Simulation summary

- Cu4Ga3Ge (space group R3, rhombohedral): r²SCAN formation energy per atom 0.1 eV/atom
- (01-12) BiAlSe2 surface (space group R-3m, rhombohedral): r²SCAN surface energy σ 0.2 J m⁻²